Simulation summary

monoclinic copper tantalum oxide CuTaO$_{3}$ (C2/m) was studied in DFT-r2SCAN, where its E$_{coh}$ (SOC) equals 6.26 eV atom⁻¹.

Within DFT-r2SCAN, monoclinic rubidium tantalate is found to have an E$_{coh}$ (SOC) of 6.21 eV atom⁻¹.

orthorhombic zinc tantalate was studied in DFT-r2SCAN, where its E$_{coh}$ (SOC) equals 6.52 eV atom⁻¹.

Within DFT-r2SCAN, cubic magnesium hafnium oxide Mg$_{6}$HfO$_{8}$ (Fm$\bar{3}$m) is found to have an E$_{coh}$ (SOC) of 5.62 eV atom⁻¹.

monoclinic ordered Hf$_{0.5}$Zr$_{0.5}$S$_{3}$ (Pm) was studied in r2SCAN+rVV10, where its E$_{coh}$ (SOC) equals 5.23 eV atom⁻¹.

Within DFT-r2SCAN, HfNF (P21/c) is found to have an E$_{coh}$ (SOC) of 6.74 eV atom⁻¹.

Within r2SCAN+rVV10, Cr2Ta2O11 (R-3m) is found to have an E$_{coh}$ (SOC) of 6.02 eV atom⁻¹.

Within DFT-r2SCAN, orthorhombic calcium tungsten nitride Ca$_{3}$WN$_{4}$ (Pnma) is found to have an E$_{coh}$ (SOC) of 5.39 eV atom⁻¹.